When tetragonal FeCo$_3$Ga$_2$ (P4/mmm) is calculated with DFT-r2SCAN (remark: 76% if the elements aren't told apart), the share of the equilibrium shape on its main form of face is 39 %.